{"compound": "amorphous phase of InGaZnO₄", "system": "reaction Zn-O + CH3OH → Zn-OCH3 + H-O of one molecule with one Zn-O bond, at one 1.97 Å bond between the attacked Zn (bonded to 4 O) and the leaving O (bonded to 2 Zn and 2 In, at 84°, 113° and 166° to the bond), selected for its low transition state", "method": "r2SCAN+rVV10", "remark": "this method missed its lab check on reaction energies; a learned potential made the glass; other bonds change too; the search is unsure in glasses with a metal", "energy of the product minus that of the free molecule plus the empty glass [eV]": 0.41}
{"compound": "clean platinum (111) surface", "system": "reaction MoF6 → MoF5* + F* (dissociative adsorption), 1.07 nm² surface cell", "method": "RPBE//r2SCAN+rVV10", "remark": "not checked against measurements; its electronic state is in doubt", "reaction energy ΔE, separated reactants → product [eV]": 1.71}
{"compound": "surface step Ni(CO)(ads) → Ni(ads) + CO(ads) on Ni₂Al₃(10-11) with Al termination", "method": "optB88-vdW//rev-vdW-DF2", "remark": "this method puts whole depositions too far uphill", "ΔE of reaction with adsorbates at infinite separation [eV]": 0.42}
{"compound": "the reaction Cu(dmap)* → Cu(CH3N(CH3)CH2C(CH3)O)* + H* on Al/Cu-terminated η2-CuAl(001) (axes b < c < a)", "system": "dmap: 1-dimethylamino-2-propoxide", "method": "RPBE//rev-vdW-DF2", "remark": "this method puts whole depositions too far uphill", "ΔE of reaction with adsorbates at infinite separation [eV]": 0.64}
{"compound": "SiBr₂Cl* → SiBrCl* + Br* on the Si-terminated Mo₅Si₃(110) surface", "method": "RPBE//rev-vdW-DF2", "remark": "not checked against measurements", "ΔE of reaction with adsorbates at infinite separation [eV]": -0.98}
{"compound": "surface reaction NH₃(ads) + F(ads) → NH₂(ads) + HF(ads) on Ru(0001) bearing 11.8 preadsorbed F per nm²", "system": "surface cell area 1.02 nm²", "method": "optB88-vdW//rev-vdW-DF2", "remark": "not checked against measurements; an adsorbed state may be short-lived", "ΔE of reaction with adsorbates at infinite separation [eV]": 0.64}
{"compound": "Ge(110) with a monolayer of F (one on each outermost Ge atom)", "system": "etch step (*Ge)GeF3 + *Ge-F → *Ge + *Ge + GeF4(g) (GeF4 leaving, with a neighbour's F; once the site has reacted with 2 F2), 1.36 nm² surface cell", "method": "HSE06-D3(BJ)//r2SCAN+rVV10", "remark": "not checked against measurements; the atom is taken from another neighbour than the equation's", "reaction energy (to the separated products, at the best site found) [eV]": 0.09}
{"compound": "diamond(001)-2x1, H-covered except at the site", "system": "reaction CH3* + H* → CH4(g) (recombinative desorption) at the two atoms of one dimer (C-CH3 and C-H), 1.01 nm² surface cell", "method": "rev-vdW-DF2//r2SCAN+rVV10", "remark": "not checked against measurements", "reaction energy to the separated products [eV]": 2.83, "reaction energy, final state = products on the surface before desorption [eV]": 2.70, "E_des (product) [eV]": 0.13}
{"compound": "F-covered Si₀.₅Ge₀.₅(100) surface (2×1, 1 F on each dimer atom)", "system": "etch step (*Ge)(*Si)GeF2 + H(g) → (*Si)GeHF2 + *Ge• (H• breaking the Ge-Ge back bond; once the site has reacted with 1 F2), at a site with one Ge that starts bonded to F at 1.72, F at 1.78, Si at 2.40 and Ge at 2.43 Å, whose 2.43 Å bond breaks, 1.22 nm² cell", "method": "rev-vdW-DF2//r2SCAN+rVV10", "remark": "not checked against measurements; one random arrangement of the alloy", "ΔE (separated reactants → product) [eV]": -1.17, "relative energy of the product at the best site found (separated reactants as zero) [eV]": -1.44}
{"compound": "the reaction SiF3I* → SiF2I* + F* on Mo/Si-terminated tetragonal MoSi2(110)", "method": "RPBE//rev-vdW-DF2", "remark": "not checked against measurements", "ΔE of reaction with adsorbates at infinite separation [eV]": -0.74}
{"compound": "bare (10-10) face of hexagonal wurtzite ZnO", "system": "ligand transfer O* + SOBr2 → O-SOBr* + Br*, which hands Br to a top Zn atom (originally bonded to 3 O), 1.34 nm² surface cell", "method": "RPBE//r2SCAN+rVV10", "remark": "not checked against measurements; other bonds change too", "ΔE_rxn (separated reactants → product) [eV]": -1.81}
{"compound": "the reaction NH3* → NH2* + H* on Ir(211) precovered with 1.6 (Cp) per nm²", "system": "1.82 nm² cell", "method": "rev-vdW-DF2", "remark": "not checked against measurements", "ΔE of reaction with adsorbates at infinite separation [eV]": -0.68}
{"compound": "NHN(ads) → N₂(ads) + H(ads) on the Rh(100) surface", "method": "RPBE//rev-vdW-DF2", "remark": "not checked against measurements", "ΔE of reaction with adsorbates at infinite separation [eV]": -0.29}
{"compound": "otherwise bare InN(10-10)", "system": "reaction OH* + H* → O* + H2(g) (elimination from an adsorbed fragment; the group's H leaves with the other site's H) at two bonded surface atoms (In-OH and N-H), 1.61 nm² surface cell", "method": "RPBE//r2SCAN+rVV10", "remark": "not checked against measurements; the path's product lies well above the lowest; the surface rearranged as it relaxed", "reaction energy to the separated products [eV]": 4.48}
{"compound": "bare GaP(110)", "system": "etch step (*P)2(*PH)GaBr → the surface without it + GaBr(g) (GaBr leaving; once the site has reacted with 1 HBr), 1.25 nm² cell", "method": "HSE06-D3(BJ)//r2SCAN+rVV10", "remark": "not checked against measurements", "reaction energy to the separated products [eV]": 3.53, "reaction energy of the product desorption step [eV]": 1.41}
{"compound": "fluorinated monoclinic HfO2(-111), with 18.3 F per nm²", "system": "ligand transfer F* + CH3COOH → CH3COO* + HF, which hands CH3COO to a top Hf atom (originally bonded to 5 F and 3 O), 1.31 nm² cell", "method": "HSE06-D3(BJ)//r2SCAN+rVV10", "remark": "not checked against measurements; other bonds change too; the starting site has a lower form; the surface is metastable, as it has a lower form", "E(adsorbed products) − E(separated reactants) [eV]": -0.54}
{"compound": "dissociation of adsorbed Hf(NH₃)Cl₂ into adsorbed Hf(NH₃)Cl and Cl on the Hf/N-terminated HfN(100) surface", "method": "r2SCAN+rVV10//rev-vdW-DF2", "remark": "this method puts whole depositions too far uphill", "ΔE of reaction with adsorbates at infinite separation [eV]": 0.73}
{"compound": "otherwise bare InAs(110)", "system": "reaction C2H5* → H* + C2H4(g) (β-hydride elimination; the group's β H atom goes to a surface As atom that is three or more bonds from its site) at two bonded surface atoms (In-C2H5 and bare As), 1.57 nm² surface cell", "method": "RPBE//r2SCAN+rVV10", "remark": "not checked against measurements; the initial surface has a lower form", "reaction energy to the separated products [eV]": 0.54, "reaction energy, final state = products on the surface before desorption [eV]": 0.64}
{"compound": "AlN(10-10) with each topmost Al capped by one NH₂ and each topmost N by one H", "system": "etch step *Al + *NH2 + HCl(g) → *Al-Cl + NH3(g) (HCl turning NH2 into NH3; once the site has reacted with 1 HCl), 0.93 nm² surface cell", "method": "HSE06-D3(BJ)//r2SCAN+rVV10", "remark": "not checked against measurements; includes the relief of any strain from the step before", "reaction energy ΔEr (free reactants → free products) [eV]": 0.65, "final-state energy relative to the separated reactants (products still adsorbed) [eV]": 2.67}
{"compound": "Si(100)-(2×1), with one Br on each dimer atom", "system": "etch step (*Si)2(*SiBr)SiBr + Br(g) → (*Si)2SiBr2 + *SiBr• (Br• breaking the Si-Si dimer bond), 1.18 nm² cell", "method": "RPBE//r2SCAN+rVV10", "remark": "not checked against measurements; the product isn't quite the equation's; without the halogen atom's spin-orbit coupling", "product energy relative to the isolated reactants, at the most favourable site found [eV]": 0.64}
{"compound": "reaction Ti(CH3)2Cp2* → Ti(CH3)2(Cp)* + (Cp)* on Si-terminated C49-TiSi2(021) (axes a < c < b)", "method": "optB88-vdW//rev-vdW-DF2", "remark": "this method puts whole depositions too far uphill", "ΔE of reaction with adsorbates at infinite separation [eV]": 0.08}
{"compound": "the reaction Ni(iPr-dad)* → Ni* + iPr-dad* on Ni/Si-terminated NiSi(010) (axes b < a < c)", "system": "iPr-dad: 1,4-diisopropyl-1,4-diazabutadiene", "method": "rev-vdW-DF2", "remark": "this method puts whole depositions too far uphill; the surface itself rearranges", "ΔE of reaction with adsorbates at infinite separation [eV]": -0.20}
{"compound": "the reaction N2O* → N2* + O* on Mo(110) precovered with 10.7 O per nm²", "system": "1.12 nm² cell", "method": "RPBE//rev-vdW-DF2", "remark": "not checked against measurements; the layer rearranges into a higher form than its reference, and a lower one may exist; an adsorbed state may be short-lived; it may split as it lands; the layer has a lower arrangement that the search missed", "ΔE of reaction with adsorbates at infinite separation [eV]": -3.40}
{"compound": "reaction AlH(Cp)* → AlH* + (Cp)* on Al-terminated D023-ZrAl3(110)", "method": "RPBE//rev-vdW-DF2", "remark": "this method puts whole depositions too far uphill", "ΔE of reaction with adsorbates at infinite separation [eV]": 0.18}